First-principles data

At the ωB97X-D3(BJ) level, gaseous Rh(OAc)2 (name: bis(acetato)rhodium) shows a zero-point energy of 2.838 eV.
At the r2SCAN+rVV10 level, one adsorbed Cu atom at an A-type step (square microfacet) of Cu(111) with an alternating Cu–Ni step edge (remark: the added element's arrangement is assumed) shows a nearest-neighbour distance to Cu at the foot of the step of 2.37 angstrom, a Bader net atomic charge at the bottom of the step of 0.02 e and a magnitude of the Hirshfeld-partitioned spin moment at the step foot of 0.00 μ_B.
According to HSE06 on r2SCAN geometries, an In atom (bonded to 5 O and 1 H; to 6 O without the defect; 2.28 Å from the defect) at an O vacancy holding one H (charge +1; as H on metal; the missing O was bonded to 1 In, 1 Ga and 2 Zn; nearest metals Zn at 1.9 Å, Zn at 1.9 Å, In at 2.3 Å, Ga at 2.9 Å and Ga at 3.6 Å) in amorphous In-Ga-Zn oxide (In:Ga:Zn = 1:1:2) (remark: such values missed their lab check, which had only other elements; a learned potential made the glass) has a ¹¹⁵In quadrupole coupling C_Q (eQV_zz/h) of -410 MHz.
According to r2SCAN, an O atom (bonded to 2 Ga and 1 Zn; 3.98 Å from the defect) at an O vacancy holding two H (charge +2; as one H on metal and a hydroxyl; the missing O was bonded to 2 In, 1 Ga and 1 Zn; nearest metals Ga at 1.7 Å, Zn at 2.2 Å, In at 2.3 Å, In at 2.3 Å and In at 3.7 Å) in a-InGaZnO$_4$ (cooling rate 270 K/ps) (remark: such values missed their lab check; a learned potential made the glass) has a C_Q(¹⁷O) of 5.82 MHz and an EFG asymmetry parameter η of 0.36.
At the B3LYP-D4/C-PCM level, the aqueous cleavage of the Sc-O bond of Sc(OH)F(H2O)-OSc(OH)2(H2O) (a cluster model of Sc2O3) by acid hydrolysis with H3O⁺ (3 further explicit waters, etchant at 1 mol/L, hydrolysis) (remark: this method missed its lab check; the metal has fewer neighbors than in many solids, so may react far more easily than its film; the metal may hold too few waters; ωB97M-V's barriers on metals are below measured ones; forms with a further bridge, which can be much lower, were left out) shows a free energy rise between the two structures that determine the ωB97M-V barrier (25 °C) of 51.3 kJ/mol.
According to r2SCAN with semicore states, an O atom (bonded to 1 In and 3 Zn at 1.95 to 2.13 Å) in amorphous InZnO_x (In/Zn = 1/1) (defect-free, melt-quenched sample 4) (remark: such values missed their lab check; a learned potential made the glass; the sign means little, as η is near 1) has a C_Q(¹⁷O) of -2.74 MHz.
At the PBE0-D3(BJ)//ωB97X-D3(BJ) level, the gas-phase dissociation SiMe3Et → SiMe2Et + CH3 (remark: not checked against measurements) shows a bond dissociation energy at 0 K of 3.78 eV.
At the r2SCAN + a Boltzmann size-effect model level, anti-post-perovskite V$_3$PN ((011) single crystal, transport along [100], fully diffuse surface scattering (p = 0)) (remark: not checked against measurements; its bulk resistivity comes from a calculation that missed its lab check; the mean free path is too short for Boltzmann transport to be reliable) shows a resistivity at 295 K for a film thickness of 5 nm of 67.0 μΩ-cm, a resistivity at 295 K for a film thickness of 10 nm of 62.1 μΩ-cm and a resistivity at 295 K for a film thickness of 20 nm of 59.7 μΩ-cm.